{"formula": "lead(II) oxide", "case": "sheet, both in-plane lattice constants changed by +0.5%", "xc": "GLLB-SC", "computed energy gap [eV]": 4.95}
{"formula": "BiSc2F9", "sg": "#65", "case": "lattice fixed to that of YSc2F9", "xc": "HSE03", "computed energy gap [eV]": 5.78}